First-principles data

Task: estimate the DFT-PBEsol result for the band of the O-H stretch of hydrogen-bonded OH bonded to Si (the higher in wavenumber of 2 such; one mode per cell) at the reacting site before the step O-H* + Hf(NEtMe)4 → O-Hf(NEtMe)3* + HNEtMe on a-SiO2 terminated by OH at an areal density of 4.1 nm⁻² (lateral cell size 1.5 nm²) (remark: one small patch, and a learned potential made the glass).
Answer: mean bond distance of the stretching bonds 0.991 Å